Simulation summary

Q: What does Boltzmann transport with scattering in proportion to the density of states (r²SCAN's bands fitted to HSE06's, with spin-orbit coupling) give for CsKSb2S4 [C2] (temperature: 600, bands: hse06, doping: 21)?
A: The Seebeck coefficient with 10²¹ electrons per cm³ at 600 K, with scattering in proportion to the density of states is -74 μV/K and the Seebeck coefficient with 10²¹ holes per cm³ at 600 K, with scattering in proportion to the density of states is 58 μV/K.

Task: estimate the Boltzmann transport with scattering in proportion to the density of states (r²SCAN's bands fitted to HSE06's, with spin-orbit coupling) result for RhCsTe$_{2}$ [P6$_{3}$/mmc] (temperature: 600, bands: hse06, doping: 21).
Answer: Seebeck coefficient with 10²¹ electrons per cm³ at 600 K, with scattering in proportion to the density of states 5 μV/K and Seebeck coefficient with 10²¹ holes per cm³ at 600 K, with scattering in proportion to the density of states 77 μV/K

Q: What does Boltzmann transport with scattering in proportion to the density of states (r²SCAN's bands fitted to HSE06's, with spin-orbit coupling) give for dimorphite (As$_{4}$S$_{3}$) [Pnma] (temperature: 600, bands: hse06, doping: 21)?
A: The Seebeck coefficient with 10²¹ electrons per cm³ at 600 K, with scattering in proportion to the density of states is -44 μV/K and the Seebeck coefficient with 10²¹ holes per cm³ at 600 K, with scattering in proportion to the density of states is 76 μV/K.

Q: What does Boltzmann transport with scattering in proportion to the density of states (r²SCAN's bands fitted to HSE06's, with spin-orbit coupling) give for NiFeZr$_{2}$Sb$_{2}$ [I$\bar{4}$2d] (temperature: 600, bands: hse06, doping: 21)?
A: The Seebeck coefficient with 10²¹ electrons per cm³ at 600 K, with scattering in proportion to the density of states is -40 μV/K and the Seebeck coefficient with 10²¹ holes per cm³ at 600 K, with scattering in proportion to the density of states is 137 μV/K.

Q: What does Boltzmann transport with scattering in proportion to the density of states (r²SCAN's bands fitted to HSE06's, with spin-orbit coupling) give for Cu2O [Pn-3m]?
A: The Seebeck coefficient with 10²¹ electrons per cm³ at 600 K, with scattering in proportion to the density of states is -29 μV/K and the Seebeck coefficient with 10²¹ holes per cm³ at 600 K, with scattering in proportion to the density of states is 53 μV/K.

Task: estimate the Boltzmann transport with scattering in proportion to the density of states (r²SCAN's bands fitted to HSE06's, with spin-orbit coupling) result for AgCs$_{4}$Cl$_{3}$ [Pm$\bar{3}$m] (temperature: 600, bands: hse06, doping: 21).
Answer: Seebeck coefficient with 10²¹ electrons per cm³ at 600 K, with scattering in proportion to the density of states -119 μV/K

Task: estimate the Boltzmann transport with scattering in proportion to the density of states (r²SCAN's bands fitted to HSE06's, with spin-orbit coupling) result for PdFeCa$_{2}$H$_{6}$ [P$\bar{3}$m1].
Answer: Seebeck coefficient with 10²¹ electrons per cm³ at 600 K, with scattering in proportion to the density of states -49 μV/K and Seebeck coefficient with 10²¹ holes per cm³ at 600 K, with scattering in proportion to the density of states 119 μV/K